DFT results

Crystal & Space group & Functional & Cell volume per atom [Å³ per atom] \\
\hline
PbCdSr₂S₄ & P2/m & PBEsol & 24.7 \\